Fe5 Ir1 (space group Amm2, orthorhombic) was studied in GGA-PBEsol (remark: doubtful), where its unit-cell parameter a equals 3.960 Å, its b equals 2.515 Å, its c-axis length equals 12.98 Å, its ρ equals 12.11 g/cm³, its average nearest-neighbor distance equals 2.429 Å and its shortest Fe nearest-neighbour distance equals 2.407 Å.